DFT results

Calculations on ordered Ba₃AuI₁.₅Br₀.₅ in C2/m with r2SCAN+rVV10 yield a per-atom electron population of the occupied Br(4p) states of 5.8 and a normalized first moment of the occupied Br 4p projected density of states about the VBM of -5.78 eV.
Calculations on perovskite BaUS₃ with r2SCAN+rVV10 yield a per-atom electron population of the occupied Ba(5p) states of 6.0, a normalized first moment of the occupied Ba 5p projected density of states about the VBM of -13.23 eV, a per-atom electron population of the occupied U(6d) states of 2.4, a per-atom electron population of the occupied U(5f) states of 2.9, a normalized first moment of the occupied U 5f projected density of states about the VBM of -1.00 eV and a per-atom electron population of the occupied S(3p) states of 4.7.
Calculations on Na₃In₃USe₈ in R3̄m with r2SCAN+rVV10 yield a per-atom electron population of the occupied Se(4p) states of 4.7 and a normalized first moment of the occupied Se 4p projected density of states about the VBM of -2.49 eV.
With r²SCAN, we obtain for BaLa₂Rh in R3m a per-atom electron population of the occupied Rh(4d) states of 8.3 and a centroid of the occupied Rh 4d PDOS (EF = 0) of -2.82 eV.